Simulation summary

r2SCAN meta-GGA gives LaCu2PuO2S2 (No. 99) a mean Bader basin volume V_Bader of La of 18.8 Å^3, a mean Bader basin volume V_Bader of Cu of 12.5 Å^3, a mean Bader basin volume V_Bader of Pu of 18.6 Å^3, a mean Bader basin volume V_Bader of O of 12.2 Å^3 and a mean Bader basin volume V_Bader of S of 22.2 Å^3. r2SCAN meta-GGA gives Sc6RuBi2 (P-62m) a perceptual lightness L* of 69, a CIELAB a* of 1, a color parameter b* of -8 and a colour coordinate C* (CIELAB) of 8. r²SCAN+rVV10 shifted to the HSE06 gap gives Rh2Se2BrCl (No. 8) a calculated energy difference ΔE (absorption onset minus band gap) of 0.23 eV, a direct optical absorption onset E_onset at 10 μm⁻¹ of 2.43 eV, a direct absorption coefficient at 589 nm of 3.1 per μm and a theoretical maximum power conversion efficiency of a 0.5 μm thick solar cell from direct absorption of 21.1 %. r2SCAN meta-GGA gives PbUO2(SeO3)2 (No. 26) an avg. Bader charge (Pb) of 1.54 e, an avg. Bader charge (U) of 3.09 e, an avg. Bader charge (Se) of 2.11 e and an avg. Bader charge (O) of -1.11 e. r2SCAN meta-GGA gives Ti5Nb5P6 (No. 38) a width of the energy range where the principal components of Re ε differ in sign of 0.00 eV and a ⟨ε2^inter⟩ (800–2500 nm) of 49. r²SCAN+U+rVV10 predicts that TlMoCl5 (No. 2) has an electron effective mass m* of 1.50 m_e. r2SCAN meta-GGA gives VW4Mo2 (No. 2) a real part of the dielectric function at 633 nm of -0.86 and an imaginary dielectric function ε2(633 nm) of 27. r²SCAN+rVV10 predicts that C11H10Cl2CuIN2S2 (No. 2) has an effective mass of electrons at an angle of 15° to the normal of the ab plane of 22 m_e and an effective electron mass at 11° to the [110] direction of 45 m_e.